We ran r2SCAN+rVV10 on TlCoPaSe3 [Cmcm] and found that its electrons per atom (filled shells, Tl 6s) is 1.9, its band centre from the Fermi level (filled shells, Tl 6s) is -5.53 eV, its electrons per atom (filled shells, Tl 6p) is 0.9, its electrons per atom (filled shells, Co 3d) is 7.7, its band centre from the Fermi level (filled shells, Co 3d) is -2.47 eV and its electrons per atom (filled shells, Pa 6d) is 2.9.

We ran r2SCAN+U on RaCo(SO4)2 [P-1] and found that its electrons per atom (filled shells, Co 3d) is 7.2, its band centre from the valence band top (filled shells, Co 3d) is -2.22 eV, its electrons per atom (filled shells, S 3p) is 1.2, its band centre from the valence band top (filled shells, S 3p) is -6.74 eV, its electrons per atom (filled shells, O 2p) is 5.0 and its band centre from the valence band top (filled shells, O 2p) is -3.53 eV.

We ran r²SCAN on Sc3Al5 [Cmcm] and found that its electrons per atom (filled shells, Sc 3d) is 2.0, its band centre from the Fermi level (filled shells, Sc 3d) is -1.54 eV, its electrons per atom (filled shells, Al 3p) is 2.3 and its band centre from the Fermi level (filled shells, Al 3p) is -2.87 eV.

We ran r²SCAN on W2Al5 [P4/mbm] and found that its electrons per atom (filled shells, W 5d) is 5.3, its band centre from the Fermi level (filled shells, W 5d) is -2.72 eV, its electrons per atom (filled shells, Al 3p) is 2.1 and its band centre from the Fermi level (filled shells, Al 3p) is -3.90 eV.